Mo4CaBaO8 (Amm2) by HSE06 => formation energy -1.8 eV/atom